crystal & space group & functional & calculated minimum direct energy gap [eV] & calculated band gap including spin-orbit coupling [eV] \\
\hline
CsAgICl & Cmc21 & HSE06 & 3.61 & 3.48 \\